Computed values

Pt diffusion in the Σ9 symmetric tilt grain boundary of fcc Cu with (221) boundary plane and [1-10] tilt axis by RPBE (remark: the same calculation in r2SCAN missed its lab check; may depend on the cell's width) -> minimum activation energy over directions, referenced to bulk diffusion -1.12 eV, Qgb,min − Q_bulk + E_seg -1.18 eV
Au self-diffusion along the Σ7 (321)[-111] symmetric tilt grain boundary in fcc Au by RPBE (remark: the same calculation in r2SCAN missed its lab check; may depend on the cell's width) -> minimum activation energy over directions, referenced to bulk diffusion -0.36 eV